Calculated properties

[RPBE//rev-vdW-DF2] surface decomposition of SiH2I2* to SiH2I* + I* on the Si termination of Mo5Si3(110) (remark: not checked against measurements): surface reaction energy ΔE, each adsorbate in its own cell = -1.18 eV
[HSE06] argutite (GeO2), N_{O}-V_{O} associate, charge 0, spin 1/2, about C2v symmetry, nucleus: Ge with 1 N at 1.88 Å and 5 O at 1.90 to 1.98 Å, 6.25 Å from the atom with the most spin (remark: this charge is never the stable one): germanium-73 quadrupole coupling constant (QCC) = -15.5 MHz, asymmetry parameter of the electric-field-gradient (EFG) tensor = 0.66, Voronoi atomic spin population ρ = 0.025 electrons, local s-channel spin population (PAW-sphere projection) = 0.017 electrons, PAW-sphere p spin population of the atom = 0.012 electrons, d-projected spin magnetization within the atom's PAW sphere = 0.002 electrons
[HSE06+D3(BJ)//r²SCAN+rVV10] single Re atom adsorbed on monolayer MoTe2 (remark: the same calculation in r2SCAN+rVV10 missed its lab check on metal adatoms; the adatom is metastable, as it's lower once it enters or rearranges the surface): adatom binding energy relative to the free atom (negative = bound) = -1.497 eV
[TASK] C replacing O, plus added H, near the interface of an amorphous HfO2 layer on amorphous InGa3Zn2O8, 6.8 Å into the amorphous InGa3Zn2O8 from interface 2 (remark: one site in one model; one charge is only metastable; the glass itself may hold the carrier; includes a wider rearrangement of the stack; an unsure charge correction; the same calculation in HSE06 missed its lab check): ε(+3/+2) − E_VBM, a-InGa3Zn2O8 = 2.99 eV
[HSE06 on r²SCAN geometries] amorphous In-Zn oxide (In:Zn = 2:1), In atom (bonded to 5 O; 2.64 Å from the defect) at interstitial H (charge -1; as a hydroxyl; nearest metals Zn at 2.2 Å, In at 2.3 Å, In at 2.4 Å, In at 2.6 Å and Zn at 2.7 Å) (remark: such values missed their lab check, which had only other elements; a learned potential made the glass; it may ionize in a larger cell; metals trap two of the electrons, and in HSE06 such forms are almost never as stable as charge +1; includes a lasting rearrangement of the glass): C_Q(¹¹⁵In) = 167 MHz
[LC-ωPBE-D3(BJ)/SMD//B3LYP-D4] the aqueous oxidation of the Si-Si bond of SiF3-Si(GeH3)3 (a cluster model of SiGe) by HO2⁻, 3 further explicit waters, etchant at 1 mol/L, an alternative to the lowest path found, multistep oxidation (remark: this method missed its lab check; rough, as a constrained structure stands in for a saddle): Δ‡G at 25 °C (greatest increase from the reactants or any preceding local minimum) = 65.0 kJ/mol
[DD-r²SCAN] tetragonal rutile SnO2, Mo_{Sn} center, in its lowest form at each charge (remark: the supercell may bias an open shell's anisotropy; not checked against measurements): ∂E^f/∂ε_biax, (001) plane, tensile ε > 0, q = +1, EF = VBM = 97 meV/%, linear coefficient of E_f(ε) for uniaxial stress in the [100] direction, ε > 0 in tension, charge state +1, εF at the VBM = 19 meV/%
[r2SCAN] additional Br atom in a-Ti35Si22N43, in one cell, at the most stable site, with nearby atoms Ti 2.62, Ti 2.72, Ti 2.74 Å away (remark: a most stable site has a host atom moved to another place, and a lower one may have been missed; a learned potential made the glass): Bader effective charge of Br = -0.71 e, rough estimate of the partial volume of bromine = -1.0 Å^3, max. host atom displacement (N moves most) = 5.28 Å
[PBEsol ΔSCF on r²SCAN+rVV10 geometries] clean (110) face of TiO2 in the rutile structure, surface O atom (bonded to H and 2 Ti; donating an H bond to N; level with the adsorbate-free surface's top heavy atom) beside the adsorbed product of the step N2H4 → NHNH2* + H* (N2H4 dissociates at a bond to H), coverage 0.87 per nm² (remark: the product may have lower forms): O 1s core ionization energy (relative to the vacuum level of the surface with no adsorbate, calibrated using one experimental peak) = 537.05 eV, O 1s chemical shift referenced to the substrate's own O 1s line = 0.94 eV
[HSE06] Si dangling bond (backed by three C) with P in place of the Si near the interface of nitrided SiO2 on the polar faces of 4H-SiC, 0.7 Å into the 4H-SiC from interface 1, the Si face, (0001), of 4H-SiC against nitrided SiO2 (remark: one site in one model): total spin magnetization in charge state +1 = 1 Bohr magnetons, minimum bond length at the P atom (P–C bond), charge state +1 = 1.807 Å, q_IAO(P), charge state +1 = 0.97 e, Hirshfeld spin population of the most spin-polarized atom, P, charge state +1 = 0.52 Bohr magnetons
[LDA on PBEsol geometries] Ru in No. 194, magnesium atoms randomly occupying ruthenium lattice sites, 3.1 per 100 lattice sites: Fermi-level DOS per atom = 0.82 states/(eV atom)
[ωB97M-V//r²SCAN+rVV10] CuCl (110), ligand transfer Cl* + Ga(CH3)3 → CH3* + GaCl(CH3)2, which hands CH3 to a top Cu atom (originally bonded to 3 Cl), 1.60 nm² cell (remark: not checked against measurements; other bonds change too; the product has a lower form; the whole slab distorted, so it may not be the real surface): reaction energy ΔE = E(separated products) − E(separated reactants) = 1.32 eV, product desorption energy = 1.36 eV
[detailed balance with unit sticking on RPBE//rev-vdW-DF2] ring fragment cyclo[C(CHCH3)CHCHCHCH] adsorbed on the Al-terminated Ni2Al3(10-11) facet (remark: the same calculation in rev-vdW-DF2 missed its lab check on binding energies): log10 k_des (s⁻¹) at 200 °C = 2.3, log10 k_des (s⁻¹) at 300 °C = 5.1, log10 k_des (s⁻¹) at 400 °C = 7.0
[r²SCAN with semicore states] amorphous Ga2O3, O atom (bonded to 3 Ga at 1.84 to 1.89 Å) (the 3rd highest in coupling of 4 such), defect-free, quenched sample 5 (remark: such values missed their lab check; a learned potential made the glass): ¹⁷O quadrupole coupling constant (C_Q) = 5.89 MHz
[optB88-vdW//rev-vdW-DF2] SiHI2 adsorbed on Si-terminated NbSi2(10-12) precovered with 13.7 Si per nm², 1.53 nm² cell (remark: the same calculation in rev-vdW-DF2 missed its lab check on clean surfaces; an adsorbed state may be short-lived; the layer has a lower arrangement that the search missed): adsorption energy relative to that on the clean surface (positive = destabilized) = 0.05 eV
[ωB97M-V//ωB97X-D3(BJ)] the gas-phase ligand exchange RuF5 + SiH2I2 → RuF4I + SiH2FI (remark: not checked against measurements; DFT didn't confirm the whole path): transition-state enthalpy at 298 K relative to the separated reactants, quartet path, step 3 of 3 = -100.6 kJ/mol
[r²SCAN on HSE06 geometries] wurtzite ZnO, Ag_{Zn}-In_{Zn} associate, charge +1, spin 1/2, about C1 symmetry, nucleus: O with 3 Zn at 1.93 to 1.99 Å and 1 Ag at 2.07 Å, 2.07 Å from the atom with the most spin: quadrupolar coupling constant χ of oxygen-17 = -1.79 MHz, Voronoi atomic spin population ρ = 0.144 electrons
[optB88-vdW//rev-vdW-DF2] conversion of surface-bound cyclo[C(CHCHO)CHCHCHCH] to cyclo[C(CHCO)CHCHCHCH] by O adatoms, with OH* as co-product, on Rh(100) (remark: the same calculation in rev-vdW-DF2 missed its lab check): activation energy relative to the separately adsorbed reactants = 1.11 eV
[PBEsol] clean Si(001)-2×1, band of the twist of GeH2 bonded to two Ge (one mode per cell) at the reacting site after the step Ge2H6(g) → Ge2H5* + H* (at neighbouring atoms of two dimers in one row (bare Si and bare Ge)), 2.4 nm² cell (remark: the product may have lower forms): ν̃_harm = 579 cm⁻¹
[transition-state theory on HSE06-D3(BJ)//r²SCAN+rVV10] six-coordinate site of α-AlF3(01-12), ligand transfer F* + SiHCl(CH3)2 → H* + SiFCl(CH3)2, which hands H to a top Al atom (originally bonded to 6 F), 1.92 nm² cell (remark: r2SCAN+rVV10 missed its lab check on barriers; a higher saddle may lie on the way; a lower path may exist; the barrier may be largely the molecule's release from another site; the products lie above the transition state): log10 of the reaction rate per free site (s⁻¹) from the gas at 1 Torr and 150 °C = -1.1, log10 of the reaction rate per free site (s⁻¹) from the gas at 1 Torr and 250 °C = -1.0, log10 of the reaction rate per free site (s⁻¹) from the gas at 1 Torr and 350 °C = -0.9, log10 of the rate coefficient in s⁻¹ for crossing the activation barrier from the adsorbed state, 150 °C = -0.4, log10 of the rate coefficient in s⁻¹ for crossing the activation barrier from the adsorbed state, 250 °C = 1.9, log10 of the rate coefficient in s⁻¹ for crossing the activation barrier from the adsorbed state, 350 °C = 3.4
[rev-vdW-DF2] cyclo[CH2CHCHCHCHCH]* → C6H6* + H* on Ir(100) (remark: not checked against measurements): surface reaction energy ΔE, each adsorbate in its own cell = -0.67 eV
[PBEsol] α-cristobalite SiO2(101) with 4.9 single silanols per nm², band of the Si-O stretch of OH bonded to Si (mixed with the motion of the slab's own bonds; bend of OH bonded to Si; the lower in wavenumber of 2 such; one mode per cell) at the reacting site before the step Zn-O-H* + Hf(NMe2)4 → Zn-O-Hf(NMe2)3* + HNMe2 (earlier: ZnMe2 binds at O-H and loses Me as CH4, then H2O replaces the grafted group's Me with OH, releasing CH4), 1.6 nm² cell (remark: not checked against measurements): surface-normal component of the infrared intensity per cell = 64 km/mol
[PBEsol] amorphous InGaZnO4 with 6.9 OH per nm², band of the bend of OH bonded to two Zn (the lower in wavenumber of 2 such; one mode per cell) at the reacting site after the step O-HfCl3* + H2O → O-HfCl2(OH)* + HCl (earlier: HfCl4 binds at O-H and loses Cl as HCl), 1.2 nm² cell (remark: not checked against measurements; one small patch, and a learned potential made the glass; other bonds also changed, which the equation doesn't show; the product may have lower forms; less sure, as it couples to atoms that were held): surface-normal component of the infrared intensity per cell = 0.8 km/mol
[HSE06 ΔSCF on r²SCAN geometries] monoclinic HfO2 in No. 14, N_{O}-Nb_{Hf} associate, charge 0, on the O site with 4 Hf at 2.14 to 2.25 Å, atom: Nb with 1 N at 1.94 Å and 6 O at 1.98 to 2.24 Å, part of the defect (remark: such values missed their lab check, which had only other elements): ΔEB(Nb 3d) relative to Nb_Hf (q = +1) = -1.06 eV
[transition-state theory on rev-vdW-DF2//r²SCAN+rVV10] hydroxylated α-Al2O3(0001), with 15.3 bridging OH per nm², reaction O-H* + SnCl4 → O-SnCl3* + HCl (first ligand exchange), 1.37 nm² cell (remark: r2SCAN+rVV10 missed its lab check on barriers; the products lie above the transition state): log10(kf/s⁻¹) at 100 °C starting from the adsorbed pre-reaction complex = 4.8, log10(kf/s⁻¹) at 200 °C starting from the adsorbed pre-reaction complex = 6.4, log10(kf/s⁻¹) at 300 °C starting from the adsorbed pre-reaction complex = 7.5, log10(kf/s⁻¹) at 400 °C starting from the adsorbed pre-reaction complex = 8.2
[r2SCAN] NbN in No. 225, in compression along [111], other stresses relaxed (remark: in r2SCAN the structure is unstable, or nearly so, even before it's strained): compressive Cauchy stress at a compressive strain of 0.8% = 1.48 GPa, compressive Cauchy stress at a compressive strain of 2% = 4.03 GPa, compressive Cauchy stress at a compressive strain of 4% = 9.66 GPa, compressive Cauchy stress at a compressive strain of 6% = 16.1 GPa, compressive Cauchy stress at a compressive strain of 8% = 21.9 GPa, compressive Cauchy stress at a compressive strain of 10% = 27.3 GPa
[PBEsol on HSE06 geometries] A-type La2O3, C_{O} center, charge 0, spin 1, on the O site with 6 La at a mean 2.73 Å, about C2h symmetry, nucleus: O with 4 La at 2.34 to 2.44 Å, 5.07 Å from the atom with the most spin, mean of 4 alike: ¹⁷O A_iso = -1.68 MHz, anisotropic ¹⁷O hyperfine coupling constant b (A∥ = a + 2b) = -0.91 MHz, quadrupolar coupling constant χ of oxygen-17 = -0.48 MHz, Voronoi atomic spin population ρ = 0.011 electrons
[r²SCAN with HSE06 band edges] ordered Hf0.5Zr0.5O2 in No. 4, Au_{Hf} center, an ordered alloy, with the pure elements as reservoirs (remark: not checked against measurements): formation energy with the Fermi level at midgap = 11.46 eV, defect charge state q (EF at midgap) = -1 e
[PBE0-D3(BJ)/SMD//B3LYP-D4] the aqueous cleavage of the Si-N bond of Si(NH2)(OH)2-N(SiH3)2 (a cluster model of silicon nitride) by two HF, 3 further explicit waters, etchant at 1 mol/L, its parts already together, associative path (remark: this method missed its lab check; the change with temperature is unreliable; probably overstates the barrier, as another protonated group would leave first; ωB97M-V's Si-N barriers are far below those from measured etch rates): log10 of the Eyring rate constant per bond (s⁻¹) at 80 °C and 1 M preassociated etchant = 7.4
[LAK on r²SCAN geometries] amorphous In-Ga-O with In:Ga = 1:1, O atom (bonded to 2 In and 1 Ga; 2.95 Å from the defect) at an O vacancy (charge 0; the missing O was bonded to 3 In and 1 Ga; nearest metals In at 1.7 Å, Ga at 1.8 Å, In at 2.2 Å, In at 2.6 Å and Ga at 3.0 Å) (remark: such values missed their lab check; a learned potential made the glass): ¹⁷O quadrupole coupling constant (C_Q) = 3.85 MHz
[rev-vdW-DF2//r²SCAN+rVV10] Sn(NMe2)4 adsorbed on bare bixbyite Y2O3(111), coverage 0.52 per nm², intact (remark: not checked against measurements): Ead (negative values indicate attraction to the surface) = -2.39 eV
[binary-encounter-Bethe (BEB) theory on Hartree-Fock orbitals with an ωB97M-V threshold] gaseous SiMe3(OAc), name: (acetato)trimethylsilane (remark: not checked against measurements): total cross section for ionization by electron impact at 12 eV = 0.213 Å², total cross section for ionization by electron impact at 15 eV = 1.24 Å²